{"formula": "CF3C(O)O(a) → CF3CO(a) + O(a) on the Rh(100) facet", "xc": "rev-vdW-DF2", "remark": "this method missed its lab check", "activation energy from the adsorbed reactant [eV]": 0.74}
{"formula": "the reaction CH3C(CH)O* → CH3CCH* + O* on Ir(100)", "xc": "RPBE//rev-vdW-DF2", "activation energy from the adsorbed reactant [eV]": 0.98}
{"formula": "the reaction CH3OH* → CH3O* + H* on Mo(321) precovered with 6.3 I per nm²", "case": "1.11 nm² cell", "xc": "RPBE//rev-vdW-DF2", "remark": "the layer rearranges into a higher form than its reference, and a lower one may exist", "activation energy from the adsorbed reactant [eV]": 0.82, "transition-state energy relative to the separately adsorbed products [eV]": 1.81, "transition-state energy relative to that on the clean surface, both referenced to the gas phase [eV]": 0.85}
{"formula": "Ru(CO)4* dissociation into Ru(CO)3* and CO* on Ru(0001) with 7.9 preadsorbed NH per nm²", "case": "1.02 nm² cell", "xc": "r2SCAN+rVV10//rev-vdW-DF2", "remark": "the same calculation in rev-vdW-DF2 missed its lab check on clean surfaces' barriers; a ligand is bound by another atom than usual; the layer rearranges into a higher form than its reference, and a lower one may exist", "activation energy from the adsorbed reactant [eV]": 0.36}